Simulation summary

| crystal | space group | method | enthalpy of formation [eV per atom] |
|---|---|---|---|
| SiGe | P1 | DFT-LDA | 0.16 |